Simulation summary

DFT-r2SCAN run on monoclinic HfO2 (space group P21/c), Zr on Hf's site next to interstitial O, charge +2, C1 symmetry finished: mean O–O distance (defect O to 2 neighbours) = 1.482 angstrom, net spin magnetic moment = 0 μ_B